First-principles data

transition-state theory on r2SCAN+rVV10 gives the etch step (*Si)3SiF + HCl(g) → (*Si)2SiClF + *SiH (HCl breaking the Si-Si back bond) on Si(111), with one H on each top Si atom (1.15 nm² cell) (remark: this method missed its lab check on barriers) a log10 of the reaction rate per free site (s⁻¹) from the gas at 1 Torr and 25 °C of -22.7, a log10 of the reaction rate per free site (s⁻¹) from the gas at 1 Torr and 250 °C of -11.7, a log10 of the reaction rate per free site (s⁻¹) from the gas at 1 Torr and 600 °C of -5.7, a log10 of the rate constant (s⁻¹) from the adsorbed state at 25 °C of -16.5 and a log10 of the rate constant (s⁻¹) from the adsorbed state at 250 °C of -4.3. transition-state theory on r2SCAN+rVV10 gives the reaction O-H* + SiH3(NSi2H6) → O-SiH3* + disilazane (first ligand exchange) on α-cristobalite SiO2(101) with 4.9 single silanols per nm² (1.63 nm² cell) (remark: this method missed its lab check on barriers) a log10 of the reaction rate per free site in s⁻¹ from the gas at 1 Torr and 100 °C of -5.0, a log10 of the reaction rate per free site in s⁻¹ from the gas at 1 Torr and 200 °C of -4.0, a log10 of the reaction rate per free site in s⁻¹ from the gas at 1 Torr and 300 °C of -3.4, a log10 of the reaction rate per free site in s⁻¹ from the gas at 1 Torr and 400 °C of -2.9, a log10 of the rate constant in s⁻¹ from the adsorbed state at 100 °C of 0.5 and a log10 of the rate constant in s⁻¹ from the adsorbed state at 200 °C of 2.7. transition-state theory on ωB97M-V//r2SCAN+rVV10 gives the reaction SiCl2(g) + Cl* → SiCl3* (insertion in a surface bond) at a surface Si atom on Cl-terminated Si(001)-(2×1) with one subsurface Ge atom directly below the reaction site (surface cell area 2.36 nm²) (remark: not checked against measurements) a log10 of the reaction rate per free site in s⁻¹ from the gas at 1 Torr and 400 °C of -1.1, a log10 of the reaction rate per free site in s⁻¹ from the gas at 1 Torr and 600 °C of -0.5, a log10 of the reaction rate per free site in s⁻¹ from the gas at 1 Torr and 800 °C of -0.1, a log10 of the reaction rate per free site in s⁻¹ from the gas at 1 Torr and 1000 °C of 0.2, a log10 of the rate constant in s⁻¹ from the adsorbed state at 400 °C of 7.6 and a log10 of the rate constant in s⁻¹ from the adsorbed state at 600 °C of 8.4.